Compound & Space group & Functional & States at the Fermi level [per eV per atom] \\
\hline
LaPdPt & Cmcm & r2SCAN & 0.31 \\
Rh6ZnAl5 & Cmmm & r2SCAN & 0.14 \\
TaCo3B2 & P6/mmm & r2SCAN & 0.45 \\
Co2NiIr2 & P-1 & r2SCAN & 0.96 \\
AgAuAl & P-6m2 & r2SCAN & 0.30 \\
Sc3Mg3Co & Fd-3m & r2SCAN & 0.97 \\
ZrBi2 & I4/mcm & r²SCAN+rVV10 & 0.21 \\
NbV6Ru5 & Cmmm & r2SCAN & 0.95 \\